{"compound": "RhNi4", "space_group": "I4/mmm", "system": "+2% biaxial strain in the (001) plane, other dimensions held", "method": "rVV10", "DOS within ~0.2 eV of EF [states/eV per atom]": 1.631, "spin polarisation near the Fermi level [%]": -65.07, "largest atomic spin magnetic moment [μB]": 0.792, "orbital moment of the most magnetic element [μB]": 0.066, "strain energy Es [meV per atom]": 12.43, "mean in-plane normal stress in the tension-positive convention [GPa]": 7.796}
{"compound": "AlPbZnZr", "space_group": "Pmmm", "system": "-0.8% biaxial strain in the (001) plane", "method": "r²SCAN", "unit-cell edge length a [Å]": 4.148, "lattice parameter b [Å]": 4.158, "lattice parameter c [Å]": 4.525, "density ρ [g/cm^3]": 8.315, "mean NN distance [Å]": 2.937, "distance from lead to the closest atom in its first coordination shell [Å]": 2.937}
{"compound": "AlSCl", "space_group": "R3m", "method": "HSE06+D3", "theoretical lowest direct band-gap energy E_dir [eV]": 5.215, "isotropic shear modulus μ (Hill approximation) [GPa]": 12.82, "isotropic Young's modulus in the Voigt–Reuss–Hill (VRH) scheme [GPa]": 32.49, "elastic stiffness c11 [GPa]": 91.25, "elastic stiffness c12 [GPa]": 25.77, "elastic stiffness c13 [GPa]": 4.21}
{"compound": "Li3PSe4", "space_group": "Pmn21", "system": "-1.6% biaxial strain in the (010) plane", "method": "PBEsol", "remark": "doubtful", "hole effective mass (harmonic mean over directions) [m₀]": 1.359}
{"compound": "C8H32N4O16P4", "space_group": "I-4", "system": "at 4 GPa", "method": "SevenNet-l3i5+D3(BJ) (machine-learned potential)", "volume per atom [Å^3/atom]": 7.6}
{"compound": "Pd7Si", "space_group": "Fm-3m", "method": "r²SCAN", "volume per atom [Å^3/atom]": 14.6}
{"compound": "C5H5BO4", "space_group": "P21/c", "system": "-2.4% biaxial strain in the (001) plane", "method": "r2SCAN+D3(BJ)", "hole effective mass (harmonic mean over directions) [m₀]": 2.177}
{"compound": "GeIn4STe6", "space_group": "P-3m1", "system": "-3% biaxial strain in the (0001) plane, other dimensions held", "method": "r2SCAN+rVV10", "DOS within ~0.4 eV of EF [states/eV per atom]": 0.280, "strain energy Es [meV per atom]": 19.04, "mean in-plane normal stress in the tension-positive convention [GPa]": -3.493}
{"compound": "MoSc3N4", "space_group": "P2/c", "method": "r²SCAN", "DOS within ~0.4 eV of EF [states/eV per atom]": 0.186}
{"compound": "Ba4Se3", "space_group": "C2/m", "system": "on the lattice of Sr4Se3", "method": "PET-OMat-S (machine-learned potential)", "bulk modulus [GPa]": 40}
{"compound": "Pd3PtNb2", "space_group": "Pmm2", "method": "PET-OMAD-S (machine-learned potential)", "volume per atom [Å^3/atom]": 15.3}
{"compound": "BiMg5Ga2", "space_group": "I4/mmm", "method": "PET-OMAD-S (machine-learned potential)", "volume per atom [Å^3/atom]": 21.5}